First-principles data

L12 Ni3Pd by DFT-r2SCAN -> bare plasma frequency ω_pl 7.06 eV, rms Fermi velocity ⟨v_F²⟩^(1/2) 4.30 ×10⁵ m/s, ρ_0λ product 5.54 ×10⁻¹⁶ Ω m², current spin polarisation P 26 %
Y3Ni2RhIn3 (space group P-62m, hexagonal) by DFT-r2SCAN -> bare plasma frequency ω_pl 3.65 eV, rms Fermi velocity ⟨v_F²⟩^(1/2) 3.21 ×10⁵ m/s, ρ_0λ product 14.4 ×10⁻¹⁶ Ω m², minimum plasma frequency 3.46 eV, max. plasma freq. 4.01 eV, ρλ along the most favorable axis 10.9 ×10⁻¹⁶ Ω m²
Ti6Sn2ON (space group C2/m) by DFT-r2SCAN -> bare plasma frequency ω_pl 2.61 eV, rms Fermi velocity ⟨v_F²⟩^(1/2) 2.40 ×10⁵ m/s, ρ_0λ product 19.1 ×10⁻¹⁶ Ω m², minimum plasma frequency 2.27 eV, max. plasma freq. 2.87 eV, ρλ along the most favorable axis 16.7 ×10⁻¹⁶ Ω m²
Ni2PdAl3 (space group P4/mmm, tetragonal) by DFT-r2SCAN -> bare plasma frequency ω_pl 6.93 eV, rms Fermi velocity ⟨v_F²⟩^(1/2) 7.96 ×10⁵ m/s, ρ_0λ product 8.36 ×10⁻¹⁶ Ω m², minimum plasma frequency 6.47 eV, max. plasma freq. 7.14 eV, ρλ along the most favorable axis 7.76 ×10⁻¹⁶ Ω m²